HSE06 hybrid DFT predicts that the (110) surface of B1 Ni1 (I4₁/amd, no. 141) (5.2 Å thick) has a work function of 5.40 eV.
r2SCAN meta-GGA predicts that the (100) surface of Ge1 In4 S3 (I4/mmm, no. 139) (8.4 Å thick) has a work function of 4.15 eV.
r2SCAN meta-GGA predicts that the (100) surface of Co1 Fe1 Ga1 (I4mm, no. 107) (4.3 Å thick) has a work function of 3.91 eV.
r2SCAN meta-GGA predicts that the (110) surface of Ca4Mg5Sc (P4/mmm) (10.7 Å film) has a work function of 3.19 eV.
r²SCAN+SOC predicts that the (110) surface of Au1 Nb3 (P4/mmm, no. 123) (4.8 Å thick) has a work function of 4.28 eV.
GGA-PBEsol predicts that the (100) surface of Co1 Ge2 Nb1 (P4/nmm, no. 129) (7.4 Å thick) has a work function of 4.50 eV.
GGA-PBEsol gives the (101̄0) surface of Al1 Mg1 Y4 Zn2 (R3̄m, no. 166) (7.3 Å thick) a work function of 3.35 eV.
GGA-PBEsol gives the (001) surface of V2NiSi2 (C2/m) (7.6 Å film) a work function of 4.36 eV.
HISS gives the (100) surface of Au6 La5 Sr1 (Cmmm, no. 65) (7.9 Å thick) a work function of 2.83 eV.
HSE03 predicts that the (110) surface of Co1 Sc1 (Pm3̄m, no. 221) (10.9 Å thick) (remark: doubtful) has a work function of 4.10 eV.
HSE06 hybrid DFT gives a (110) film of YAlSi (about 7 Å thick (on the ordered crystal's own axes), with Cd for the outermost Al) a work function of 3.91 eV.
r2SCAN meta-GGA gives the (110) surface of Ni2 W1 (Immm, no. 71) (4.2 Å thick) a work function of 4.91 eV.
r2SCAN meta-GGA predicts that the (112̄0) surface of Bi1 In1 Ni3 (P6̄m2, no. 187) (8.5 Å thick) has a work function of 4.40 eV.
HSE06 hybrid DFT predicts that a (010)-oriented slab of Ni1 Pd1 Sn1 (approximately 9 Å thick, indexed in the ordered unit cell, with Ag on the outermost Pd sites) has a work function of 4.32 eV.
GGA-PBEsol predicts that the (11-20) surface of Zr2BTe (P63/mmc) (3.6 Å film) has a work function of 4.39 eV.
GGA-PBEsol predicts that the (11-20) surface of Ni2AuSn2 (P3m1) (8.5 Å film) has a work function of 4.67 eV.
DFT-LDA predicts that the (001) surface of Cr2Rh3Pt4 (C2/m) (15.3 Å film) (remark: not the ground state) has a work function of 4.80 eV.
DFT-LDA predicts that the (100) surface of Co1 Ni2 Si5 V1 (Imm2, no. 44) (3.8 Å thick) (remark: doubtful) has a work function of 4.70 eV.
r2SCAN meta-GGA predicts that a sheet of TaSn3SSe7 (Pm) (1 layer) has a work function of 5.37 eV.
r2SCAN meta-GGA gives the (110) surface of Mn1 Rh3 Zr4 (P4/mmm, no. 123) (11.4 Å thick) a work function of 3.83 eV.
GGA-PBEsol gives the (110) surface of Mn1 Rh1 Zr2 (P4/mmm, no. 123) (9.0 Å thick) a work function of 4.07 eV.
SG4 gives the (110) surface of Ba5 Ga1 Mg4 (P4/mmm, no. 123) (8.8 Å thick) a work function of 2.49 eV.
GGA-PBEsol predicts that the (101) surface of Ba1 P1 Sc1 (P4/nmm, no. 129) (7.8 Å thick) has a work function of 2.33 eV.
GGA-PBEsol predicts that the (111) surface of N1 Ni6 Zn2 (Fm3̄m, no. 225) (12.5 Å thick) has a work function of 5.33 eV.
DFT-LDA gives the (100) surface of Ga1 In1 Sr1 Zn2 (I4mm, no. 107) (6.6 Å thick) a work function of 3.27 eV.
r2SCAN meta-GGA gives the (110) surface of MnRhCoGa (F-43m) (4.1 Å film) (remark: doubtful) a work function of 4.28 eV.
r²SCAN+D3(BJ) predicts that the (112̄0) surface of Ag2 Al1 Ba1 (R3̄m, no. 166) (11.4 Å thick) has a work function of 3.20 eV.
GAM gives the (112̄0) surface of Ba2 Cu1 P2 Pd1 (P6̄m2, no. 187) (6.2 Å thick) a work function of 2.94 eV.
r2SCAN meta-GGA predicts that the (001) surface of Ag1 S2 (Pa3̄, no. 205) (12.2 Å thick) has a work function of 5.32 eV.
r²SCAN+SOC gives the (001) surface of La3Ru2Cu4 (C2/m) (8.0 Å film) a work function of 3.31 eV.
WC predicts that the (100) surface of Cr1 Ni3 Pt1 (C2/m, no. 12) (6.3 Å thick) has a work function of 4.11 eV.
r²SCAN+SOC predicts that the (110) surface of Au1 Ba8 In2 (C2/m, no. 12) (11.2 Å thick) has a work function of 2.39 eV.